CrRuTe₃ (space group No. 10) by r2SCAN+rVV10 => volumetric mass density 7.63 g/cm^3, signed distance to the hull of all other phases (positive above) 84 meV/atom, atomisation energy per atom 3.93 eV atom⁻¹, total density of states (TDOS) at E_F 0.16 per eV per atom